Calculations on Ag solute at the Σ7(321)[1̄11] STGB of fcc Cu (area per solute atom of 0.96 nm²) with DFT (r2SCAN) (remark: only its sign was checked against measurements) yield a Rice-Wang change in cleavage work per impurity atom (negative when embrittling), impurity left in place on cleavage of -0.02 eV and a change in the Griffith work of interfacial separation due to the solute (solute left at the site where cleavage finds it) of 0.00 J m⁻².
With DFT (PBEsol), we obtain for O at the Cu(111)/TaN(0001) coincidence interface with Ta-terminated WC-type TaN (area per solute 0.66 nm², supercell with 4:3 surface cells, rotation angle 30°, in-plane strains in TaN of -0.6% and -0.6%) (remark: the same calculation in r2SCAN missed its lab check; an idealized interface, with no sites tried inside the TaN; the conductor would break within itself first) a Rice-Wang ΔW_sep per solute, solute retained on the cleaved Cu surface (< 0 embrittling) of 0.72 eV.